First-principles data

Formula; Space group; Case; Theory; Log10 of H's tracer diffusion coefficient (or its upper limit) at 600 K with 2% of its sites empty, in dynamics under a potential corrected by DFT [cm²/s]; Log ionic conductivity of H (or its upper limit) at 600 K with 2% of its sites empty [log₁₀ of S/cm]; Activation energy of H's diffusion with 2% of its sites empty, in dynamics under a potential corrected by DFT [eV]
La3Ca2H13; C2/m, #12; element: H, temperature: 600, vacancies: 2; PET-MAD corrected by r2SCAN, by classical dynamics; -5.29; 0.11; 0.30